compound	space group	case	functional	volume [Å³/atom]
GaBP2	P3m1	+0.8% biaxial strain in the (10-10) plane	PBEsol	16